Calculated properties

At the PBEsol level, the solute In on the (111) surface of Cu (space group Fm-3m) (unreconstructed, with the B step (close-packed, with a triangular microfacet), on the vicinal (332) surface with terraces 11.7 Å wide, one In per 7.6 Å of step, with In as an adatom on the terrace, in an fcc hollow) shows a Δz above the unrelaxed top layer of the terrace of 2.15 Å and a nearest In–Cu separation of 2.65 Å.

At the PBEsol level, the solute Mo on the (0001) surface of Ru (space group P63/mmc) (unreconstructed, with the A step (close-packed, with a square microfacet), on the vicinal (01-19) surface with terraces 10.5 Å wide on average, between A and B steps in turn, one Mo per 8.1 Å of step, with Mo as an adatom on the terrace, in an hcp hollow) shows a Δz above the unrelaxed top layer of the terrace of 1.66 Å and a nearest Mo–Ru separation of 2.33 Å.